Calculated properties

orthorhombic Be4PoTe3 (Pmn21, orthorhombic)
functional: r²SCAN+rVV10
volume per atom: 23.0 Å^3/atom

rhombohedral CoPt2B2 (R-3m, rhombohedral)
functional: r2SCAN meta-GGA
net spin moment: 0.00 μ_B/atom